Simulation summary

Q: What does DFT-r2SCAN give for magnesium cobalt germanide (Mg3Co4Ge4) (No. 217)?
A: The formation energy is -0.13 eV/atom.

Q: What does r2SCAN+rVV10 give for rubidium sodium arsenide (RbNaAs2) (No. 20)?
A: The formation energy is -0.54 eV/atom.

Q: What does DFT-r2SCAN give for sodium yttrium silver sulfide (NaY2AgS4) (No. 10)?
A: The formation energy is -1.84 eV/atom.

Task: estimate the DFT-r2SCAN result for rhodium selenide (Rh2Se3) (No. 167).
Answer: formation energy -0.51 eV/atom

Task: estimate the DFT-r2SCAN result for rubidium potassium telluride (RbK3Te4) (No. 187).
Answer: formation energy -1.01 eV/atom

Q: What does rev-vdW-DF2 give for CsSb4O6I (No. 191)?
A: The formation energy is -1.40 eV/atom.

Q: What does r2SCAN+rVV10 give for Rb2SiAs2 (No. 72)?
A: The formation energy is -0.58 eV/atom.

Task: estimate the r2SCAN+rVV10 result for potassium protactinium niobium oxide (K2PaNbO6) (No. 225).
Answer: formation energy -3.12 eV/atom

Q: What does DFT-r2SCAN give for lithium zinc iodide (LiZnI5) (No. 3)?
A: The formation energy is -0.64 eV/atom.

Task: estimate the r2SCAN+rVV10 result for Rb2Ag2SeS (No. 38).
Answer: formation energy -0.77 eV/atom

Q: What does DFT-r2SCAN give for PbYCuSe3 (Cmcm)?
A: The formation energy is -1.19 eV/atom.

Q: What does DFT-PBEsol give for MgPd2Al intermetallic (No. 225)?
A: The formation energy is -0.82 eV/atom.

Q: What does DFT-r2SCAN give for ZnAl2S4 (Fd-3m)?
A: The formation energy is -1.20 eV/atom.

Task: estimate the DFT-r2SCAN result for Zr3AsSe3 (No. 156).
Answer: formation energy -1.43 eV/atom

Q: What does DFT-PBEsol give for rubidium indium gallium phosphide (RbIn2Ga2P2) (No. 71)?
A: The formation energy is -0.16 eV/atom.

Task: estimate the DFT-PBEsol result for PdPtIn2 intermetallic (No. 225).
Answer: formation energy -0.48 eV/atom